Experiment gives unstrained PdTe2 (C6, P-3m1) a band gap of 0 eV (a metal, no gap). hybrid DFT (HSE06) gives palladium ditelluride (space group P-3m1, trigonal) (under biaxial strain of -3% in the (10-10) plane) a theoretical band-gap energy of 0.00 eV.